Calculations on the reaction [C6H4N3]* + HfCl4 → Cl* + [C6H4N3]HfCl3 at a full inhibitor layer of benzotriazole (bound by benzotriazole + OH* → C6H4N3* + H2O; 2.1 per nm²), less one molecule per cell, on a-SiO2 with a surface OH coverage of 4.1 per nm² (1.45 nm² supercell) with HSE06-D3(BJ)//r2SCAN+rVV10 (remark: not checked against measurements; an unconfirmed saddle; one patch of a glass that a learned potential made; the reference layer relaxed to a lower form; the slab has a lower form) yield an ETS relative to the separated reactants of 0.19 eV and a surface reaction barrier starting from the adsorbed state of 1.61 eV.